| Compound | Space group | Case | Method | Remark | Result |
|---|---|---|---|---|---|
| CaRuP | P4/nmm | (101) surface, 10.4 Å film | DFT (PBEsol) | doubtful: the cells may differ in a second way, such as a distortion that only some of them made, so their differences needn't come from the stated change | surface energy σ 1.21 J m⁻² |
| rhombohedral Mn<sub>7</sub>Zr<sub>6</sub> | R-3m | - | HISS | - | density of electronic states g(E) within roughly 0.4 eV on either side of the Fermi level 0.530 states/eV per atom |
| GaV<sub>2</sub> | - | film with its surfaces parallel to the (110) planes, about 11 Å thick, with Sn for the outermost Ga | PBEsol+DMFT | - | maximum dynamically screened moment of a d shell in the paramagnetic state 0.789 μ_B; instantaneous d-shell moment (maximum over sites) 2.072 μ_B; mass enhancement m*/m 1.663 |
| layered LiRhO2 | R-3m | - | evGW0@PBEsol | - | calculated widest band gap in the vicinity of the Fermi level 2.859 eV; calculated energy gap between occupied and unoccupied states 2.859 eV |
| Ba3ScNb2O9 | P-3m1 | La substituting for Ba (site 2 of 2), 1 in 6 | SCAN+rVV10 | doubtful: it includes the strain energy of another functional's geometry | substitution energy 0.31 eV |
| Zr8In2C3N3 | P-3m1 | neutral N vacancy (site 2 of 2), 48-atom cell, from the pure elements | r2SCAN+SOC | doubtful: it includes the strain energy of another functional's geometry | E<sub>form</sub> 4.30 eV |
| Ta5W4Mo | P4/mmm | (110) surface, 9.1 Å film | DFT (PBEsol) | - | surface energy σ 3.11 J m⁻² |
| NbRuCo | - | (11-20) film, about 8 Å thick, with Al for the outermost Co | DFT (PBEsol) | - | nearest-neighbor distance averaged over all atoms 2.480 Å; separation of the outermost nuclei along the surface normal 7.858 Å; first-neighbor distance from a substitutional site to the film's host atoms 2.562 Å |
| La2Cu3Ga4Al | P-4m2 | Y substituting for La, 1 in 8 | DFT (r2SCAN) | - | density of electronic states g(E) within roughly 0.4 eV on either side of the Fermi level 0.410 states/eV per atom |
| LaInAl | P-6m2 | (11-20) surface, 9.5 Å film | AM05 | doubtful: it includes the strain energy of another functional's geometry | surface energy σ 1.12 J m⁻² |
| monoclinic GeHfNa<sub>2</sub>Se<sub>4</sub> | P2/m | neutral antisite germanium on the hafnium sublattice (GeHf), 32-atom cell | DFT (r2SCAN) | - | calculated widest band gap in the vicinity of the Fermi level 1.273 eV; calculated energy gap between occupied and unoccupied states 0.000 eV |
| tetragonal Rb (elemental rubidium) | I4/mmm | - | DFT (PBEsol) | - | density of electronic states g(E) within roughly 0.2 eV on either side of the Fermi level 0.892 states/eV per atom; average v<sub>F</sub> 7.307 10⁵ m/s |
| monoclinic ClCuSe<sub>2</sub> | P2<sub>1</sub>/c | - | rVV10 | - | hole conductivity effective mass (directional harmonic mean) 1.210 m0 |
| Ca2Zr3O8 | C2/m | - | SevenNet-l3i5 (machine-learned potential) | - | G<sub>Hill</sub> 44.89 GPa; polycrystalline Young's modulus (Hill) 118.3 GPa; ν<sub>H</sub> 0.318; v<sub>L</sub> (polycrystal) 6.347 km/s; polycrystalline shear wave velocity 3.281 km/s; Debye temperature Θ<sub>D</sub> from the average sound velocity 445.8 K |
| Hf2W10Mo9C21 | P3 | middle pair | hybrid DFT (HSE06) | doubtful: it includes the strain energy of another functional's geometry | pair binding energy (negative = bound) 0.206 eV |
| orthorhombic NpPt | Cmcm | - | PBEsol+SOC | - | magnetic moment 1.70 μB per atom |
| tetragonal Pd<sub>2</sub>Ti | I4/mmm | cadmium dopant on a palladium site (CdPd), 1 in 18 | r2SCAN+rVV10 | - | substitution energy 0.31 eV |
| trigonal SnO<sub>2</sub> (stannic oxide) | P-3m1 | - | optB88-vdW | doubtful | hole conductivity effective mass (directional harmonic mean) 1.348 m0 |
| rhombohedral Co<sub>3</sub>Mn | R-3m | - | MACE-MPA-0 (machine-learned potential) | - | compression modulus 124 GPa |
| monoclinic Se<sub>8</sub>Ta<sub>3</sub>W | Cm | neutral selenium vacancy (VSe) (site 8 of 8), 36-atom cell, from the pure elements | r2SCAN+D3(BJ) | - | E<sub>form</sub> 2.51 eV |
| Ge<sub>4</sub>IrPt | - | film with its surfaces parallel to the (110) planes, about 8 Å thick | optB88-vdW | doubtful | density of electronic states g(E) within roughly 0.2 eV on either side of the Fermi level 0.448 states/eV per atom |
| rhombohedral Co<sub>2</sub>Fe<sub>2</sub>Ni | R3m | - | EAM (force field) | - | C44 43.67 GPa; ν<sub>H</sub> 0.354; v<sub>L</sub> (polycrystal) 5.062 km/s; polycrystalline shear wave velocity 2.404 km/s; Debye temperature Θ<sub>D</sub> from the average sound velocity 359.6 K |
| hexagonal Mo<sub>2</sub>N<sub>3</sub>Zr | P6<sub>3</sub>/mcm | neutral molybdenum vacancy (VMo), 36-atom cell | DFT (r2SCAN) | - | density of electronic states g(E) within roughly 0.4 eV on either side of the Fermi level 0.383 states/eV per atom |
| zinc aluminate spinel | Fd-3m | hydrogen dopant on an oxygen site (HO), 1 in 16 | mBEEF | - | calculated widest band gap in the vicinity of the Fermi level 5.164 eV; calculated energy gap between occupied and unoccupied states 0.000 eV |
| orthorhombic Au<sub>3</sub>Ba<sub>3</sub>Ge<sub>2</sub>In<sub>6</sub>Si | Fmm2 | - | PET-OMat-S (machine-learned potential) | - | compression modulus 49 GPa |
| trigonal C<sub>6</sub>Si<sub>4</sub>TaTi | P3m1 | neutral carbon vacancy (VC) (site 4 of 6), 48-atom cell | r2SCAN+SOC | - | density of electronic states g(E) within roughly 0.4 eV on either side of the Fermi level 0.202 states/eV per atom |
| rhombohedral Co<sub>2</sub>Cu<sub>5</sub> | R-3m | - | DFT (PBEsol) | without LO-TO splitting | highest optical phonon frequency at Γ 311 cm-1 |
| monoclinic RbCuCl<sub>3</sub> (rubidium copper trichloride) | C2/c | neutral rubidium vacancy (VRb), 40-atom cell | r2SCAN+D3(BJ) | doubtful: the moment doesn't fit the electron count, so bands are partly filled on this k-mesh | total magnetic moment per cell 7.726 μ_B; maximum site-projected spin moment 0.669 μ_B |
| ordered In<sub>0.25</sub>Ga<sub>0.75</sub>Se | - | neutral selenium vacancy (VSe) (site 2 of 4) in a sheet, 32-atom cell | DFT (LDA) | - | valence band maximum below the vacuum level 5.60 eV |
| Ca3Zn4 | C2/m | In substituting for Zn (8-fold site), 1 in 20 | DFT (r2SCAN) | - | unit-cell edge length a 5.990 Å; b-axis lattice constant 19.20 Å; c 3.975 Å; mean dopant-site bond length (CN = 2) 2.731 Å; volume change per atom 0.836 % |
| NiV2O6 | Amm2 | (010) surface, 5.3 Å film | HSEsol | - | E<sub>vac</sub> − E<sub>CBM</sub> 5.20 eV |
| orthorhombic ordered Sr<sub>0.5</sub>Ca<sub>0.5</sub>Ga<sub>2</sub>O<sub>4</sub> | Imm2 | neutral antisite strontium on the gallium sublattice (SrGa), 28-atom cell | hybrid DFT (HSE06) | - | mean radial shift ⟨Δr⟩ of the defect's first neighbours (negative if inward) 0.311 Å; maximum host-atom displacement 0.685 Å |